First-principles data

compound & symmetry & functional & E$_f$ [eV atom⁻¹] \\
\hline
TiYLaO$_5$ & #14 & DFT (r2SCAN) & -3.65 \\